Simulation summary

r2SCAN+U run on hexagonal ordered Ba₀.₅Sr₀.₅CoO₃ in P-6m2 finished: occupation n_5p per Ba atom = 5.9, normalized first moment of the occupied Ba 5p projected density of states about the VBM = -10.59 eV, occupation n_3d per Co atom = 6.9, normalized first moment of the occupied Co 3d projected density of states about the VBM = -3.75 eV, occupation n_2p per O atom = 5.0, normalized first moment of the occupied O 2p projected density of states about the VBM = -2.65 eV